First-principles data

- amorphous Si3N4 with 4.3 NH2 and 4.3 NH per nm², surface N atom (bonded to Si, and to Mo of the adsorbate; 0.6 Å below the adsorbate-free surface's top heavy atom) beside reacted MoF6 (split into F5Mo (on N) and F (on Si)), coverage 0.86 per nm²: r2SCAN+rVV10 (remark: one small patch, and a learned potential made the glass; the surface is metastable, as it has a lower form; other products may be lower) d_N-Si 1.72 Å, N–Mo bond length to the adsorbate 1.77 Å